* CdMgO7V2 [C2]: r²SCAN effective mass of electrons 2.53 mₑ
* AuAg [P4/nmm]: GGA-PBEsol atomic volume 16.8 Å3/atom
* zinc-blende ZnSe [F-43m]: r²SCAN one-third of the trace of the high-frequency dielectric tensor 6.407, static refractive index n(0) averaged over directions 2.531, signed birefringence (n_ε − n_ω) 0.000 [observed: electronic permittivity = 5.9 (cubic), refractive index = 2.44 (in the infrared)]
* BLiSe2 [I-42d]: SOGGA11 harmonic mean of the directional hole effective masses 0.353 mₑ, G_VRH 26.34 GPa, Young's modulus (Voigt–Reuss–Hill average) 69.63 GPa, elastic stiffness coefficient c11 122.5 GPa, elastic stiffness coefficient c12 44.50 GPa
* Mg4OTe3 [P-43m]: MACE-MPA-0 (machine-learned potential) atomic volume 26.5 Å3/atom
* rocksalt quicklime [Fm-3m], uniaxially strained by +1.5% along [110]: r²SCAN ρ 3.321 g/cm3, avg. NN distance r_NN 2.398 Å, shortest bond length from Ca to its first coordination sphere 2.398 Å, maximum first-shell Ca–neighbour separation r_max 2.418 Å, strain averaged over the two transverse directions -0.325 % [observed: unstrained CaO (Fm-3m): density = 3.35 g/cm³ (theoretical (fully dense))]
* AgV3 [Pm-3n]: GGA-PBEsol DOS near E_F (about ±0.2 eV) 1.585 states/eV per atom, electron spin polarization in an energy window around E_F 15.57 %, G_VRH 60.36 GPa, Young's modulus (Voigt–Reuss–Hill average) 163.6 GPa, elastic stiffness coefficient c11 321.1 GPa, elastic stiffness coefficient c12 121.1 GPa
* Bi2S2Se [R-3m], uniaxially strained by +1.6% along [1-100]: rev-vdW-DF2 computed lowest direct bandgap 0.445 eV
* Al2MnPb [I4/mmm]: HISS lowest zone-center optical phonon frequency (negative if imaginary) 50.46 1/cm
* CaY3 [P4/mmm]: HSE (remark: doubtful: it includes the strain energy of another functional's geometry) energy relative to the P-6m2 phase 47.59 meV atom⁻¹
* rocksalt cadmium sulphide [Fm-3m]: GW (G0W0 from HSE06) computed bandgap energy 1.40 eV [observed: CdS (greenockite, P63mc): band gap = 2.4 eV]
* zinc sulphide [P3m1], +1% biaxial strain parallel to (10-10): PBEsol+U computed lowest direct bandgap 2.136 eV [observed: unstrained ZnS (cubic, F-43m): band gap = 3.68 eV (298 K)]